| compound | symmetry | system | functional | result |
|---|---|---|---|---|
| CuCdPtGeO6 | Pmma, No. 51 | temperature: 300 | Boltzmann equation in PET-MAD, on a structure that the potential relaxed and DFT didn't | mean lattice thermal conductivity at 300 K by the Boltzmann equation in a learned potential 12.64 W/(m K); lattice thermal conductivity in its best direction at 300 K by the Boltzmann equation in a learned potential 18.38 W/(m K); lattice thermal conductivity in its worst direction at 300 K by the Boltzmann equation in a learned potential 7.68 W/(m K); ratio of the best direction's lattice thermal conductivity to the worst's at 300 K by the Boltzmann equation in a learned potential 2.39; mean lattice thermal conductivity with one isotope of each element at 300 K by the Boltzmann equation in a learned potential 12.89 W/(m K); mean width of the phonons, as a share of their frequency, at 300 K by the Boltzmann equation in a learned potential 1.47 % |
| Ba3Ta2O5N2 | Cmc21, No. 36 | - | r2SCANh | volume 15.3 Å³/atom |
| ScSbTe3 | Pnma, No. 62 | - | derived from AMSET without the carriers' screening of phonons (r2SCAN's bands fitted to HSE06's, with spin-orbit coupling), and from the phonons' Boltzmann equation (r2SCAN+rVV10) | peak figure of merit with holes at 600 K for the lattice scaled from 300 K 0.52 |
| HfTa3O6 | R-3 | - | r2SCAN | mean linear thermal expansion at 300 K in the full quasi-harmonic approximation by r2SCAN 3.4 10⁻⁶/K; share of the positive part of the expansion at 300 K that modes with a negative Grüneisen parameter cancel, by r2SCAN 10 % |
| CuSeCl5 | C2, No. 5 | temperature: 300, bands: hse06, carriers: electrons, doping: 19 | AMSET without the carriers' screening of phonons (r2SCAN's bands fitted to HSE06's, with spin-orbit coupling) | Seebeck coefficient with 10¹⁹ electrons per cm³ at 300 K by AMSET -425 μV/K; peak power factor with electrons at 300 K by AMSET 9.0 μW/(cm K²); peak power factor with electrons at 300 K by AMSET along the best axis 26.8 μW/(cm K²); ratio of the best axis's peak power factor with electrons at 300 K by AMSET to the worst axis's at that doping 390.5; peak figure of merit with electrons at 300 K for an assumed lattice 0.23 |
| K2CuVSe2S2 | C2, No. 5 | - | r2SCAN | volume 26.3 Å³/atom |
| Cu3TiTa3O11 | C2221, No. 20 | - | r2SCAN | magnetic moment 0.00 μB/atom |
| Zr4AlC4O | I4/m, No. 87 | - | r2SCAN | formation energy -1.16 eV/atom |
| Ag2Hg2CdTe4 | I-42m, No. 121 | - | r2SCAN+rVV10 | formation energy -0.13 eV/atom |
| MgSi8C8 | P-6m2, No. 187 | temperature: 300 | Boltzmann equation in PET-MAD, on a structure that the potential relaxed and DFT didn't | mean lattice thermal conductivity at 300 K by the Boltzmann equation in a learned potential 88.92 W/(m K); lattice thermal conductivity in its best direction at 300 K by the Boltzmann equation in a learned potential 117.88 W/(m K); lattice thermal conductivity in its worst direction at 300 K by the Boltzmann equation in a learned potential 30.99 W/(m K); ratio of the best direction's lattice thermal conductivity to the worst's at 300 K by the Boltzmann equation in a learned potential 3.80; mean lattice thermal conductivity with one isotope of each element at 300 K by the Boltzmann equation in a learned potential 101.85 W/(m K); mean width of the phonons, as a share of their frequency, at 300 K by the Boltzmann equation in a learned potential 0.28 % |
| Hf4InGaC2(100) | Pmma, No. 51 | - | r2SCAN | surface energy 1.97 J/m2 |
| GaO | Imm2, No. 44 | - | r2SCAN | bulk modulus 76 GPa |